Simulation summary

Crystal & Space group & Method & Wavenumber ν̃ of the most intense IR line [1/cm] & I$_{IR}$ of the strongest band [km/mol] & sum of IR intensities [km/mol] & Frequency of the highest polar LO mode [1/cm] \\
\hline
Ba$_3$Hf$_2$MnO$_9$ & P$\bar{3}$m1, no. 164 & r2SCAN+U and HSE06 & 219 & 6627 & 19445 & 797 \\